Computed values

At the PBE level, β-NaS ([0001] axis strained uniaxially by +1%) shows a lowest optical phonon at the zone centre (negative if imaginary) of 63.43 cm⁻¹.
According to PBEsol, NbNiSi (F-43m) (-1.5% biaxial strain in the (111) plane) has a density of states within about 0.2 eV of the Fermi level of 0.920 states/eV per atom, a mean Fermi velocity of 3.136 10⁵ m/s, an energy relative to the unstrained cell of 6.404 meV/atom and a mean in-plane stress, positive in tension of -4.548 GPa.
According to PBEsol, ordered Mg0.25Zn0.75O (P3m1) ([0001] axis strained uniaxially by +4.5%) has a mean transverse strain of -1.364 %.
According to PBEsol, YScInN3 (I4mm) (+1% biaxial strain in the (100) plane) (remark: without LO-TO splitting) has a highest zone-center phonon frequency of 564 cm⁻¹.
At the PET-OMat-S (machine-learned potential) level, CuCo2CrO4 (C2/m) (+0.5% biaxial strain in the (001) plane) shows a volume of 11 Å³ per atom.
According to MACE-MPA-0 (machine-learned potential), MoCrN2 (P-3m1) has an elastic constant C44 of 173.9 GPa.
At the HSE06 level, a 2D slab of ordered GaSe0.5S0.5 (uniaxial strain of -1% parallel to the shortest primitive vector) shows a calculated smallest direct gap of 3.138 eV.
At the LDA level, ordered ZnS0.25Se0.75 (Cm) shows a formation energy of -0.7 eV per atom.